1. CrP₂N₅ (space group Imm2): r2SCAN+rVV10 formation energy -0.20 eV atom⁻¹
2. PtTi₂O₆ (space group P2₁/c): DFT-r2SCAN formation energy -2.41 eV atom⁻¹